dimerized Si(100)-(2×1), θ(H) = 1 ML, one H on every dimer atom, reaction Si-H* + Hf(MeCp)2Me(OMe) → Si-Hf(MeCp)2(OMe)* + CH4 (ligand exchange on a hydrogen-ended surface), 1.18 nm² cell; RPBE//r²SCAN+rVV10 (remark: not checked against measurements); adsorption energy before reaction (negative if bound) 0.48 eV; reaction energy from separated reactants to separated products 0.03 eV; energy of the separated products relative to the separated reactants, at the best site found -0.09 eV; ΔE_rxn from the separated reactants to the adsorbed products, prior to desorption 1.02 eV
α-cristobalite SiO2(101) surface with 4.9 NH2/nm², reaction N-H* + SiH3(NiPr2) → N-SiH3* + HNiPr2 (first ligand exchange), 1.63 nm² cell; rev-vdW-DF2//r²SCAN+rVV10 (remark: not checked against measurements; the surface is metastable, as it has a lower form); reactant adsorption energy (negative if bound) -0.61 eV; reaction energy from separated reactants to separated products -0.33 eV; energy of the adsorbed products relative to the separated reactants, prior to desorption -0.52 eV; volatile by-product desorption energy 0.19 eV